Calculated properties

HSE06 run on Pb4CdTe3S2 in Imm2 finished: mean distance from S to its 6 nearest neighbours = 3.041 Å
r²SCAN run on La2GaAl7 in P-4m2, neutral Ga-on-La antisite, 30-atom supercell, referenced to the pure elements finished: formation energy = 3.38 eV
HSE06 run on Ba2AuGa3Al4 in P-4m2, substitutional La on the Ba site, 1/8 substitution finished: substitution energy = -0.83 eV
r²SCAN run on Rb2CaMgSb2 in P-4m2, neutral Rb-site vacancy, 24 atoms/cell finished: mean outward shift of the defect site's first shell of neighbours = 0.000 Å, largest shift of a host atom = 0.146 Å
r2SCAN+SOC run on TaWC in P-3m1, substitutional Nb on the Ta site (site 2 of 2), dopant: Nb, 6.25% finished: density of states within about 0.4 eV of the Fermi level = 0.336 states/eV per atom
LDA run on Co2AuCu3Sn6(11-20) slab in P312, film thickness 10.6 Å finished: work function = 4.56 eV
HSE06 run on WIr5Al4(101) slab in P4/mmm, film thickness 11.4 Å (remark: doubtful: it includes the strain energy of another functional's geometry) finished: surface energy = 3.03 J/m2
HSE06 run on GaAs finished: calculated widest gap near the Fermi level = 1.372 eV, calculated gap between filled and empty levels = 1.372 eV [experimental value: band gap 1.42 eV (300 K)]
r²SCAN run on Ta5RhPt4 in P4/mmm, (101) surface, 11.1 Å film finished: mean distance to the nearest neighbour = 2.733 Å, distance between the film's outermost nuclei = 10.77 Å, shortest distance between two atoms = 2.631 Å
HISS run on Rb2AuCuTe2, (100) film, about 8 Å thick (on the ordered crystal's own axes), with Cs for the outermost Rb finished: calculated smallest direct gap = 2.363 eV
r2SCAN+rVV10 run on Bi2Sb4Se3Te6 in P3m1, neutral Bi-site vacancy (next to 3 Se and 3 Te), 45-atom supercell, referenced to the pure elements finished: formation energy = 2.24 eV
r²SCAN run on Sc5RhPd4(110) slab in P4/mmm, film thickness 9.2 Å (remark: doubtful: the average over energy may be far from the value at the Fermi level itself, and can even change the other way) finished: density of states within about 0.2 eV of the Fermi level = 0.534 states/eV per atom
rVV10 run on NbMo3S4Se4 in Pmm2 finished: density of states within about 0.4 eV of the Fermi level = 0.359 states/eV per atom
r²SCAN run on rhombohedral double perovskite La2MnNiO6, substitutional Co on the Ni site, 1/4 substitution finished: lattice constant a = 5.510 Å, lattice constant c = 13.19 Å, mean distance from the doped site to its 6 nearest neighbours = 2.017 Å, change in volume per atom = 0.164 %
PBEsol run on Zr2PtGa2(100) slab in P4/mbm, film thickness 16.2 Å finished: density of states within about 0.2 eV of the Fermi level = 0.597 states/eV per atom
PBEsol run on zircon-type LuVO4, substitutional Ru on the vanadium site, 1/6 substitution finished: net spin moment of the cell = 1 μB, largest spin moment on one atom = 0.470 μB
r²SCAN run on Ti3Co2Ga3(10-10) slab in P-62m, film thickness 11.4 Å finished: work function = 4.09 eV
PBEsol run on Mn2Fe5Co in I4mm finished: magnetic moment = 1.86 μB/atom
r²SCAN run on Y5Rh2Sn in Fmmm, neutral Sn vacancy, 32-atom cell, from the pure elements finished: formation energy = 2.75 eV
HSE06 run on ZrNi5B2 in Immm finished: calculated band gap = 0.00 eV
HSE06 run on CaAg4Zn2(100) slab in I4/mmm, film thickness 10.4 Å (remark: doubtful: it includes the strain energy of another functional's geometry) finished: surface energy = 0.89 J/m2
HSE06 run on ZnPbF6(10-10) slab in R-3, film thickness 7.6 Å finished: electron affinity = 7.29 eV
r²SCAN run on YRh3B2 in P6/mmm, substitutional C on the B site, 1/12 substitution finished: lattice constant a = 5.368 Å, lattice constant c = 3.137 Å, mean distance from the doped site to its 6 nearest neighbours = 2.152 Å, change in volume per atom = -0.228 %
HSE06 run on Mg2B(11-20) slab in P-3m1, film thickness 6.3 Å finished: density of states within about 0.2 eV of the Fermi level = 0.289 states/eV per atom